When C14H19NO4 in P-1, No. 2 is calculated with r2SCAN+rVV10, the heat of formation is -0.18 eV/atom.
We ran r2SCAN on Ni3ZnAl2 in P4/mmm (remark: metallic, and in good metals electrons carry most of the heat) and found that its electronic thermal conductivity from the Wiedemann–Franz law at room temperature is 100 W/m·K, its bulk modulus divided by modulus of rigidity is 2.62, its longitudinal wave velocity is 6.12 km/s, its transverse speed of sound is 3.08 km/s, its average speed of sound is 3.45 km/s, its Debye temperature θ_D is 453 K and its minimum phonon thermal conductivity is 1.3 W/m·K.